DFT results

[HSE06 + spin-orbit coupling] 2H-LiNbS2 (P63/mmc), electrons: thermopower S with 1e+18 carriers/cm³ at 900 K = -709 μV K⁻¹, thermopower S with 1e+19 carriers/cm³ at 900 K = -531 μV K⁻¹, thermopower S with 1e+20 carriers/cm³ at 900 K = -335 μV K⁻¹, thermopower S with 1e+21 carriers/cm³ at 900 K = -156 μV K⁻¹
[r²SCAN+U and HSE06] Co₃Sb₄O₆F₆ (R3, rhombohedral): highest infrared-active longitudinal optical mode frequency = 769 cm-1
[r²SCAN+U] calcium vanadium oxide (Ca₅VO₆) (C2/m, monoclinic): pressure derivative of the highest mode frequency = 4.4 cm-1/GPa, −d ln ω_max/d ln V = 1.10, γ_min for phonon modes with ω ≥ 50 cm-1 = 0.69, B_0 = 125 GPa
[r2SCAN] BaSbAsO6 (P312): average Ba vibrational frequency ω_av = 96 cm-1, average Sb vibrational frequency ω_av = 241 cm-1, average As vibrational frequency ω_av = 308 cm-1, average O vibrational frequency ω_av = 474 cm-1